Computed values

- InBAl3N5 [R3m]: HSE06 calculated electronic band gap 2.3 eV